With HISS, we obtain for the Te_O defect in alpha-aluminium oxide (N↑ − N↓ equivalent to 1 μB at q = +5 and 0 μB at q = +4, higher-lying local minimum at q = +4) (remark: it has rearranged away from the named sites; an unsure charge correction; such values missed their lab check) a relaxation energy (charge +5, from the geometry of charge +4) of 1.40 eV, a Huang Rhys factor (charge +5, from the geometry of charge +4) of 32, an effective phonon energy (charge +5, along the +5/+4 configuration coordinate) of 36 meV, a relaxation energy (charge +4, from the geometry of charge +5) of 1.37 eV, a Huang Rhys factor (charge +4, from the geometry of charge +5) of 27 and an effective phonon energy (charge +4, along the +5/+4 configuration coordinate) of 41 meV.
Calculations on a top Pb atom (originally bonded to 7 F) carrying 1 NH3 on β-PbF2(111) (1.35 nm² cell) with r²SCAN+rVV10 yield a Bader charge of the Pb atom of 1.57 e, a total Bader charge of the ligands of 0.10 e, an outward displacement of the Pb atom of 0.08 Å, a length of the Pb atom's shortest bond to the surface of 2.48 Å and a number of the Pb atom's remaining bonds to the surface of 3.
With LC-ωPBE-D3(BJ)/SMD//B3LYP-D4, we obtain for the wet-etch step in which aqueous F⁻ breaks the Si-O bond of the SiO2 cluster model SiF3-OSi(OH)3 (associative attack at 1 molar etchant, with 6 more water molecules included explicitly) (remark: this method missed its lab check) a Gibbs energy barrier at 25 °C (largest rise from the reactants or any minimum reached first) of 30.7 kJ/mol and a log10 of the Eyring rate per bond in s⁻¹ (25 °C, 1 mol/L of etchant) of 7.4.
Calculations on a Ga atom (bonded to 4 O; 2.45 Å from the defect) at interstitial H (charge +1; as a hydroxyl; nearest metals Ga at 2.4 Å, Ga at 2.5 Å, In at 2.6 Å, Ga at 2.7 Å and In at 3.0 Å) in amorphous InGaZnO_x (In/Ga/Zn molar ratio 1/2/1) with HSE06 on r²SCAN geometries (remark: such values missed their lab check; a learned potential made the glass) yield a quadrupole coupling C_Q of ⁷¹Ga of 31.7 MHz.
With RPBE ΔSCF on r²SCAN+rVV10 geometries, we obtain for a C atom (bonded to H and 2 C, and to W of the surface; one of 2 alike) of intact adsorbed (benzene)(1,3-cyclohexadiene)ruthenium on W(110) (clean surface) (coverage = 0.88/nm2) (remark: its lab check passed, but had no case like this; partly dissociated, with a bond stretched by over 18%) a core-level C 1s binding energy (from the Fermi level, calibrated to one measured line) of 283.70 eV.
Calculations on the Ge_Si-Te_Si complex in c-elemental silicon (charge +1, spin 1/2, about C3v symmetry, nucleus: Te with 3 Si at 2.63 to 2.64 Å and 1 Ge at 2.73 Å, part of the defect, 2.73 Å from the atom with the most spin) with PBEsol on HSE06 geometries (remark: probably depends on the cell's size; sensitive to the k-mesh) yield a net spin on the atom (in its Voronoi cell) of 0.024 electrons.
With HSE06, we obtain for an O vacancy near the interface in Hf0.5Zr0.5O2/SiO2/Si(001) (Si(001)/a-SiO2, lower interface (#4), 1.3 Å into the SiO2, bonded to 2 Si) (remark: one site in one model) a net spin moment (charge state +2) of 0.00 μB and a shortest distance across the vacancy, Si-Si (charge state +2) of 4.37 Å.
With r²SCAN+rVV10, we obtain for the band of the rock of CH3 bonded to N (the higher in wavenumber of 2 such; one mode per cell) at the reacting site after the step SiMe3(NMe2) → SiMe3* + NMe2* on bare (110) facet of InAs (slab model with a cell area of 1.6 nm²) (remark: the product may have lower forms) a share of the named motion in the band of 75 %.
With r2SCAN, we obtain for an O atom (bonded to 3 In and 1 Ga; 3.26 Å from the defect) at an O vacancy holding one H (charge -1; as H on metal; the missing O was bonded to 2 In and 2 Ga; nearest metals In at 1.8 Å, Ga at 2.0 Å, In at 2.1 Å, Ga at 2.5 Å and Ga at 3.7 Å) in amorphous In-Ga-O with In:Ga = 1:2 (remark: not checked against measurements; a learned potential made the glass; metals trap two of the electrons, and in HSE06 such forms are almost never as stable as charge +1; without the cell's charged background, about 0.2 eV higher per unit of positive charge; with the core hole its sign may differ) an initial-state O 1s binding-energy shift (relative to its element's mean in the defect-free film) of -0.33 eV and an initial-state O 1s binding-energy shift (relative to the same atom without the defect) of -0.15 eV.
With harmonic transition-state theory on rev-vdW-DF2, we obtain for the reaction Rh(hfac)(CO)2* → Rh(hfac)(CO)* + CO* on Rh(211) precovered with 5.6 CO per nm² (1.78 nm² cell, hfac: hexafluoroacetylacetonate) (remark: this method missed its lab check on clean surfaces' barriers; may be too fast, as any rise to the separated fragments isn't counted) a log10 of the forward rate constant in s⁻¹ (200 °C) of 11.0, a log10 of the forward rate constant in s⁻¹ (300 °C) of 11.4, a log10 of the forward rate constant in s⁻¹ (400 °C) of 11.6 and a log10 of the reaction probability per collision from the gas (300 °C, if the layer doesn't block it) of 0.0.
Calculations on SiH2Cl2 on clean TiC(100) (coverage 0.82 per nm², reacted: split into SiH2Cl (on C and Ti) and Cl (on Ti), 1 Si-Cl bond opened) with rev-vdW-DF2 (remark: the same calculation in r2SCAN+rVV10 missed its lab check; other products may be lower) yield a reactive adsorption energy from the gas (negative if exothermic) of -1.34 eV.
With rev-vdW-DF2, we obtain for F diffusing outward at the Ru/Si-terminated (110) surface of RuSi in the CsCl structure (θ_F = 1.4 nm⁻², IS: lowest subsurface minimum at depth ≤ 2.15 Å, FS: lowest on-surface minimum) (remark: not checked against measurements; the shallow and deep sites lie at nearly one depth; a host atom moved far off its site; metastable, as a structure with a displaced host atom lies lower; the saddle leads to a state with a displaced host atom) an overall barrier (without zero-point energy) of 0.05 eV.
Calculations on interstitial Ta in rutile GeO2 in P42/mnm (in the lowest form on its migration path) with r2SCAN (remark: a rival form or path lies close; not checked against measurements) yield a relaxation volume (charge +3, Fermi level at the valence band top) of 32.5 Å³ and a relaxation volume (charge +3, Fermi level at the conduction band bottom) of 57.2 Å³.
Calculations on one Ar atom in amorphous SnO2 network (lowest-energy site in one cell, centered 1.93 Å from the nearest atom of the pristine glass, shortest contact Ar–O 2.56 Å) with PBE0-D3(BJ) on r²SCAN+rVV10 geometries (remark: not checked against measurements; a learned potential made the glass) yield a solution energy (from the free gas, negative if bound) of 2.20 eV.
Calculations on Cl on O's site in amorphous Ga-Zn oxide (Ga:Zn = 5:1) (at an O site originally bonded to Ga at 1.81 Å, Ga at 1.92 Å, Zn at 2.02 Å) with r2SCAN (remark: a learned potential made the glass; not checked against measurements; one site in one model) yield a Fermi level, counted upwards from the conduction band minimum, at which the ion takes two electrons and parts into a neutral O vacancy and a distant ion (charge +1) of 0.10 eV.
Calculations on an N atom (bonded to 2 C and Zr, and to Ru of the surface; one of 3 alike) of intact adsorbed Zr(NEtMe)4 on bare Ru(0001) (coverage 0.63 per nm²) with r²SCAN ΔSCF on r²SCAN+rVV10 geometries (remark: not checked against measurements) yield a core-level N 1s binding-energy shift (relative to N bonded to 2 C and Zr in gaseous Zr(NEtMe)4, after adding the adsorbate-free surface's work function) of 0.93 eV, an initial-state part of the N 1s shift (relative to N bonded to 2 C and Zr in gaseous Zr(NEtMe)4, after adding the adsorbate-free surface's work function) of 3.08 eV and a final-state (screening) part of the N 1s shift (relative to N bonded to 2 C and Zr in gaseous Zr(NEtMe)4, after adding the adsorbate-free surface's work function) of -2.15 eV.